Simulation summary

compound, functional, remark, total energy with respect to the face-centered cubic phase [meV atom⁻¹]
body-centered cubic Ag, rSCAN, doubtful: it includes the strain energy of another functional's geometry, 42.00